At the r2SCAN+rVV10 level, NH2/NH-terminated a-Si3N4 after NH2 → F exchange at 1.7 sites/nm² (rearranged structure) (1.16 nm² supercell) (remark: one patch of a glass that a learned potential made) shows a number of broken back bonds in the cell of 0.0.
At the harmonic transition-state theory on rev-vdW-DF2 level, the TiBr4* + H* -> TiBr3* + HBr* step on the Si-terminated C54-TiSi2(111) slab (remark: this method missed its lab check on barriers) shows a log10 of the forward rate constant in s⁻¹ (200 °C, per site at unit coverages) of 0.8, a log10 of the forward rate constant in s⁻¹ (300 °C, per site at unit coverages) of 3.0, a log10 of the forward rate constant in s⁻¹ (400 °C, per site at unit coverages) of 4.6 and a log10 of the backward rate constant in s⁻¹ (300 °C, per site at unit coverages) of 9.6.
According to r2SCAN with HSE06 band edges, the point defect Sn_Zr in monoclinic ZrO2 has a zero phonon line (hole capture at charge -2) of 4.20 eV, a relaxation energy (hole capture at charge -2) of 0.98 eV, a mean phonon energy (hole capture at charge -2) of 64 meV, a lower bound on the Huang Rhys factor (hole capture at charge -2) of 15.3, a classical barrier to nonradiative capture (hole capture at charge -2) of 2.64 eV and an emission width at 300 K (hole capture at charge -2) of 0.64 eV.
At the LAK on r2SCAN geometries level, an H atom (of a hydroxyl; nearest O at 0.981 and 1.80 Å; its O has In at 2.08 Å (which has 6 O), In at 2.16 Å (5 O)) at interstitial H (charge -1; as a hydroxyl; nearest metals Ga at 2.4 Å, Ga at 2.4 Å, In at 2.6 Å, In at 2.7 Å and In at 2.9 Å) in a-InGaZnO4 model prepared by cooling at 3 K/ps (remark: such values missed their lab check, which had only other elements; a learned potential made the glass; metals trap two of the electrons, and in HSE06 such forms are almost never as stable as charge +1) shows a quadrupole coupling C_Q of ²H of 0.235 MHz and a field-gradient asymmetry η of 0.08.
According to RPBE//r2SCAN+rVV10, the etch step *Hf + *OH + HF(g) + HF(g) → *Hf-F + HF(g) + H2O(g) (HF turning OH into H2O, with a second HF as the proton's relay) on hydroxylated monoclinic HfO2(-111) with terminal OH, bridging OH and H2O densities of 2.3, 2.3 and 2.3 nm⁻², respectively (1.31 nm² supercell) (remark: not checked against measurements; a better way to the gas may need less; the product is barely a minimum) has a desorption energy of both gaseous products of 1.00 eV.
According to rev-vdW-DF2, a single Ta-for-Pd substitution in the uppermost atomic plane of Pd(100) has a height of Ta above the clean surface's top atoms of -0.18 Å, a displacement of Ta from the lattice site of 0.18 Å, a distance from Ta to the nearest Pd of 2.61 Å, a Bader charge of Ta of 1.42 e and a largest displacement of a host atom of 0.19 Å.
According to ωB97M-V//ωB97X-D3(BJ), gaseous W(OH)4 (name: tetrahydroxotungsten) has a ground-state spin multiplicity of 1.
At the RPBE on rescaled rev-vdW-DF2 geometries level, N in place of one Si atom 3.0 Å below the Co/Si-terminated CoSi(100) surface (N relaxes off the site) (remark: the same calculation in rev-vdW-DF2 missed its lab check on pure metals; the clean slab may be magnetic; run without spin, though it may be magnetic) shows a substitution energy (N taken from gaseous NH3 minus 3/2 H2, Si returned to solid Si) of 4.36 eV.
According to CCSD(T)//ωB97X-D3(BJ), e + AsH3 → H + AsH2+ + 2e (dissociative ionization, gas phase) has a thermochemical threshold energy at 0 K of 12.46 eV.
At the scalar-relativistic r2SCAN level, an isolated pair of neutral Rh and Xe atoms (lowest electronic state found) shows a highest occupied orbital energy (2.4 Å apart) of -3.88 eV and a highest occupied orbital energy (2.6 Å apart) of -3.59 eV.
According to CCSD(T)//ωB97X-D3(BJ), the gas-phase dissociative ionization e⁻ + Zr(vinyl)Cl3 → Zr(vinyl)Cl2⁺ + Cl + 2 e⁻ (remark: not checked against measurements) has a thermochemical threshold energy at 0 K of 11.96 eV.
According to PBE0-D3(BJ)//ωB97X-D3(BJ), the gas-phase oxidative addition CoCp(CO) + HI → CoHCpI(CO) (remark: the same calculation in ωB97M-V missed its lab check on transition metals' reaction enthalpies) has a reaction enthalpy at 298 K of -86.8 kJ/mol.
At the DFT-r2SCAN level, F on O's site in a stack of amorphous Ta2O5 between TiN(001) electrodes (2.0 Å from the electrode's outer plane at interface 1, at a site bonded to 2 Ta + 1 Ti, 8.6×10¹³ per cm²) (remark: one site in one model; includes another atom's leaving its site) shows a number of Bader electrons that the electrode gains from the defect of 0.40, a length of the F atom's shortest bond, to Ta of 2.12 Å and a Bader charge of the F atom of -0.80 e.
At the binary-encounter-Bethe (BEB) theory on Hartree-Fock orbitals with an ωB97M-V threshold level, gaseous SiMe3(NC4H8) (name: trimethyl(pyrrolidino)silane) (remark: not checked against measurements) shows a total electron-impact ionization cross section at 8 eV of 0.00491 Å², a total electron-impact ionization cross section at 10 eV of 0.393 Å², a total electron-impact ionization cross section at 12 eV of 0.832 Å², a total electron-impact ionization cross section at 15 eV of 2.70 Å², a total electron-impact ionization cross section at 20 eV of 8.02 Å² and a total electron-impact ionization cross section at 30 eV of 15.9 Å².
At the harmonic transition-state theory on rev-vdW-DF2 level, surface decomposition of AlHBr2* to AlBr2* + H* on the Al termination of Al3Ti(110) (remark: this method missed its lab check on barriers) shows a log10 of the forward rate constant in s⁻¹ (200 °C) of 9.6, a log10 of the forward rate constant in s⁻¹ (300 °C) of 10.3, a log10 of the forward rate constant in s⁻¹ (400 °C) of 10.8, a log10 of the backward rate constant in s⁻¹ (300 °C, per site at unit coverages) of 10.2 and a log10 of the reaction probability per collision from the gas (300 °C) of 0.0.
At the scalar-relativistic r2SCAN level, an isolated system of one neutral rhodium atom and one neutral iodine atom (lowest electronic state found, interaction energy divided by the bare nuclear Coulomb repulsion) (remark: not checked against measurements) shows a screening function (0.35 Å apart) of 0.0914, a screening function (0.4 Å apart) of 0.0722, a screening function (0.45 Å apart) of 0.0588, a screening function (0.5 Å apart) of 0.0486, a screening function (0.6 Å apart) of 0.0332 and a screening function (0.7 Å apart) of 0.0223.